Simulation summary

AuAl [P2_1/m], Al–vacancy pair on the Au sublattice, cell with β = 92° by RPBE (remark: the same calculation in r2SCAN missed its lab check on diffusion in compounds) → effective defect formation energy in the stoichiometric compound at 300 °C 1.20 eV
InGaZnO4 (amorphous, 6.9 surface OH per nm²), C atom (in C6H18N3Ti; bonded to 3 H and N; one of 6 alike) of the adsorbed product of the step O-H* + Ti(NMe2)4 → O-Ti(NMe2)3* + HNMe2, coverage 0.86 per nm² by HSE06 ΔSCF on r2SCAN+rVV10 geometries (remark: its lab check passed, but had no case like this; one small patch, and a learned potential made the glass; the surface is metastable, as it has a lower form; the product may have lower forms) → C 1s BE (vs. E_vac of the adsorbate-free surface, one-point calibration to experiment) 290.28 eV
IrSi [Pnma], free-standing wire, 0.44 nm across and running along [100],, 6 atoms per repeat, as Ir3Si3, 300 K, current along the wire by RPBE on rescaled r2SCAN geometries (remark: not checked against measurements; partly reconstructed from the ideal cut; gapped, so only thermal carriers conduct and the value is very unsure) → conductance in the ballistic limit 0.216 G₀, ballistic conductance per unit cross-sectional area 0.107 ×10¹⁵ S/m², ballistic conductance per unit area relative to bulk 0.542, σ/σ_bulk in the constant relaxation time approximation with τ = τ_bulk 0.421, percentage of ballistic conductance carried by majority-spin electrons 48 %
Au_3 on graphene, lowest form found, unreacted with the surface by r2SCAN+rVV10 (remark: this method missed its lab check) → −E_form per atom of the adsorbed cluster, relative to isolated adatoms (positive = stable) 1.22 eV, energy required to detach a single atom from the cluster onto the bare surface as an isolated adatom 1.23 eV, energy per atom above the bulk-metal reference 2.09 eV, cohesive energy per atom of the adsorbed cluster, including its bonding to the surface, vs. free atoms (positive = bound) 1.72 eV
gas-phase reaction PCl2(NiPr2) → PCl2 + NiPr2 by PBE0-D3(BJ) → initial-state P-N bond length for the ligand that is lost 1.647 angstrom, Wiberg-Mayer bond order to the leaving group (total) 1.06, compliance-based force constant of the bond that breaks 486 N/m, atoms-in-molecules (AIM) charge on the leaving ligand in the reactant -0.64 e, D_e (frozen fragment geometries) 329 kJ/mol
hexagonal BN, niobium at the boron position (NbB) by HSE06 → d_min(Nb–N), q = +2 1.85 angstrom, Nb dopant offset from the lattice site at q = +2 1.05 angstrom, d_min(Nb–N), q = +1 1.90 angstrom, Nb dopant offset from the lattice site at q = +1 1.13 angstrom, d_min(Nb–N), q = 0 1.96 angstrom, Nb dopant offset from the lattice site at q = 0 1.24 angstrom
gaseous BN⁺, quartet, cation of: boron mononitride by B2GP-PLYP-D3(BJ)//ωB97X-D3(BJ) (remark: the doublet is spin-contaminated, so the true gap may differ much) → electronic energy of the doublet relative to the quartet 0.32 eV
dissociative electron attachment to gas-phase GaH2Br yielding GaHBr⁻ + H by r2SCAN-D4//ωB97X-D3(BJ) (remark: not checked against measurements) → thermochemical threshold at 0 K 1.23 eV
WCl5* + Si* -> WCl4* + SiCl* on W (110) by harmonic transition-state theory on RPBE//rev-vdW-DF2 (remark: only an estimate, as no saddle converged) → log10 k_b (s⁻¹ per site, unit coverages) at 300 °C 1.3
a-Si3N4 with 4.3 NH2/nm² and 4.3 NH/nm², reaction [C4H7O2]* + HfCl4 → Cl* + [C4H7O2]HfCl3 at a full inhibitor layer of butanoic acid (bound by nPrCOOH + NH2* → C4H7O2* + NH3; 4.3 per nm²), less one molecule per cell,, 1.16 nm² cell, gas at 10 Pa by transition-state theory on HSE06-D3(BJ)//r2SCAN+rVV10 (remark: not checked against measurements; an unconfirmed saddle; its edge-sharing tetrahedra may be unusually reactive; one patch of a glass that a learned potential made; the slab has a lower form; with estimated vibrations) → lg(k/s⁻¹) for the reaction starting from the adsorbed state, 250 °C -6.4
α-cristobalite SiO2(101) terminated by 4.9 non-geminal single silanol groups per nm², reaction O-H* + BCl3 → O-BCl2* + HCl (first ligand exchange), 1.63 nm² cell by ωB97M-V//r2SCAN+rVV10 (remark: not checked against measurements) → ΔE_ads before reaction (negative if bound) -0.71 eV, reaction energy at the most stable site found, from separated reactants to separated products -0.73 eV
amorphous HfO2 with 6.7 OH per nm², reaction O-H* + Hf(NMe2)4 → O-Hf(NMe2)3* + HNMe2 (Hf(NMe2)4 = tetrakis(dimethylamido)hafnium) at a full inhibitor layer of trimethoxy(phenyl)silane (bound by SiPh(OMe)3 + H* → SiC8H11O2* + CH4O; 2.5 per nm²), less one molecule per cell,, 1.19 nm² cell, gas at 10 Pa by transition-state theory on ωB97M-V//r2SCAN+rVV10 (remark: not checked against measurements; a higher saddle may lie on the way; a surface atom is drawn up, over an unknown barrier; an unconfirmed saddle; one patch of a glass that a learned potential made; the reference layer relaxed to a lower form; with estimated vibrations) → Arrhenius activation energy of the reaction from the adsorbed state at 250 °C 1.00 eV, lg(k/s⁻¹) for the reaction starting from the adsorbed state, 250 °C 0.7, log10(k_−1/s⁻¹) for the reverse step at 250 °C 6.7, log10 γ (γ = reaction probability per collision) at 250 °C -8.8
formation of [Cu(C2H4N4)(OH)] and 3 H2O from [Cu(H2O)4]⁺ and C2H3N4⁻ in aqueous solution, ligand, in any protonation state: 3-amino-1,2,4-triazole by PBE0-D3(BJ)/SMD//B3LYP-D4 with 12 explicit outer waters (remark: the same calculation in ωB97M-V/SMD missed its lab check; the method's mean absolute error on like measurements is 2.2 log units) → log₁₀ K_bind (25 °C) 10.9
clean C54-TiSi2(001) surface, HfCl4 adsorbed on a full inhibitor layer of trimethoxy(propyl)silane (bound by Si(nPr)(OMe)3 → SiC5H13O2* + CH3O*; 1.3 per nm²), 1.57 nm² cell, gas at 10 Pa by transition-state theory on rev-vdW-DF2//r2SCAN+rVV10 (remark: not checked against measurements; the slab has a lower form; with estimated vibrations) → log10 θ_eq of the intact molecule at 250 °C, neglecting reactions -3.0
reaction of TaI5 with N2H4 to form Ta(NH2NH)I4 and HI in the gas phase by ωB97X-D3(BJ) → Ta-N bond length in the first product (bond formed by the reaction) 1.93 angstrom, Ta-N Mayer BO (bond formed, product 1) 1.70, Hirshfeld atomic charge of tantalum in product 1 0.43 e, length of the newly formed H–I bond in the second product 1.61 angstrom, Mayer bond order of the second product's new hydrogen–iodine bond 0.99
gaseous Mo(EtCp)2H⁺, triplet, cation of: bis(ethylcyclopentadienyl)hydridomolybdenum by ωB97M-V//ωB97X-D3(BJ) (remark: a ground state's spin is unsure) → singlet–triplet electronic energy gap (E_S − E_T) 0.02 eV